LDA predicts that wurtzite AlN with Ca on 8.33% of the cation sites and Si on 8.33% of the cation sites ((0001) film at +2% biaxial strain, one quasi-random Al40Ca4Si4N48 cell, single domain) (remark: not checked against measurements) has an elastic constant C11 of 317 GPa, an elastic constant C12 of 113 GPa, an elastic constant C13 of 113 GPa, an elastic constant C33 of 271 GPa and an elastic constant C44 of 108 GPa.
ωB97M-V//PBE0-D3(BJ) gives the gas-phase reaction BMe3 + NH3 → BMe2(NH2) + CH4 (remark: not checked against measurements) a ΔrH(298 K) of -126.6 kJ mol⁻¹, a reaction Gibbs energy, Δ_rG, at T = 298 K and p = 1 bar of -120 kJ mol⁻¹, a reaction Gibbs energy, Δ_rG, at T = 500 K and p = 1 bar of -117 kJ mol⁻¹ and a reaction Gibbs energy, Δ_rG, at T = 700 K and p = 1 bar of -114 kJ mol⁻¹.
HSE06-D3//r²SCAN+rVV10 predicts that pyridine adsorbed on fluorinated β-Ga2O3(010), with 2.9 terminal F and 8.7 bridging F per nm² (coverage 0.73 × 10¹⁴ cm⁻², molecular state) (remark: not checked against measurements; the surface is metastable, as it has a lower form) has an adsorption energy, negative when adsorption is favourable of -2.07 eV.
LAK on r²SCAN geometries predicts that a Zn atom (neighbours O at 1.98, 2.00, 2.02 and 2.04 Å; H at 1.77 Å; nearest metal Zn at 3.00 Å; 1.77 Å from the defect) at an O vacancy holding two H (charge +1; as two H on metals; the missing O was bonded to 4 Zn; nearest metals Zn at 1.7 Å, Zn at 2.0 Å, Zn at 2.5 Å, Zn at 3.2 Å and Zn at 3.5 Å) in indium zinc oxide (amorphous, 1 In per 3 Zn) (remark: a learned potential made the glass; the structure isn't a minimum in HSE06; this form is never the stable one in HSE06) has a site-projected s spin magnetisation (PAW sphere) of -0.011 electrons, a p component of the local spin magnetization in the PAW sphere of -0.011 electrons and a n_d↑ − n_d↓ in the atom's PAW sphere of 0.084 electrons.